Simulation summary

[HSE06 with spin-orbit coupling where it matters, at 300 K] Cr₇Au₃O₁₂ in P6₃/mcm, carriers: holes (remark: without spin-orbit coupling): density of states effective mass of holes calculated with the HSE06 hybrid functional = 4.67 mₑ
[HSE06 with spin-orbit coupling where it matters, at 300 K] Be2Si2C3 in I-4m2: density of states effective mass of holes calculated with the HSE06 hybrid functional = 2.67 mₑ
[HSE06] monoclinic CuO in C2/c (remark: without spin-orbit coupling): density of states effective mass of holes calculated with the HSE06 hybrid functional = 1.49 mₑ, valence-band N_v*K* at the HSE06 level = 1.2, hole mass m_h along the lowest-mass direction with the HSE06 hybrid functional = 0.76 mₑ, largest eigenvalue of the HSE06 hole effective mass tensor = 3.37 mₑ, HSE06 minimum direct VB1–VB2 splitting near the VBM = 1.42 eV, assured N_v*K* for holes (HSE06) = 1.2
[HSE06] SnSrSe₂ in R3̄m: density of states effective mass of holes calculated with the HSE06 hybrid functional = 0.34 mₑ, HSE06 electron DOS mass = 0.28 mₑ, valence-band N_v*K* at the HSE06 level = 0.9, hole mass m_h along the lowest-mass direction with the HSE06 hybrid functional = 0.33 mₑ, largest eigenvalue of the HSE06 hole effective mass tensor = 0.40 mₑ, HSE06 minimum direct VB1–VB2 splitting near the VBM = 1.24 eV